Calculated properties

Formula	Symmetry	Theory	Result	experimental value
rock-salt barium oxide	#225	evGW0	theoretical Eg 4.01 eV	band gap = 4.2 eV (single crystal)
distrontium cerate (Sr2CeO4)	#55	DD-r2SCANH with spin-orbit coupling	theoretical Eg 5.04 eV	-
thallium antimony sulfide (TlSbS2)	#8	HSE06 hybrid DFT	theoretical Eg 0.89 eV	TlSbS2 (P-1): band gap = 1.67 eV (direct)
AlAsF6	#148	HSE06 hybrid DFT	theoretical minimum direct energy gap 6.46 eV	-